Simulation summary

crystal  symmetry  system  method  calculated widest gap near the Fermi level [eV]  calculated gap between filled and empty levels [eV]
BaBePH  P3m1  B substituting for Be, 1 in 9  r2SCAN+rVV10  1.456  0.000
Ca₂Al₂Se₅  P3̄m1  neutral selenium self-interstitial (Seᵢ), 36 atoms/cell  GAM  0.933  0.933